First-principles data

compound & symmetry & system & method & result \\
\hline
Rb$_2$CdF$_2$Cl$_2$ & - & (100)-oriented slab, about 9 Å thick (on the ordered crystal's own axes), with Hg for the outermost Cd & vdW-DF-cx & electron affinity 2.20 eV \\
(110)-oriented Hf$_5$RuRh$_4$ surface & P4/mmm, No. 123 & 9.3 Å film & HSE06 & calculated VBM–CBM gap 0.00 eV \\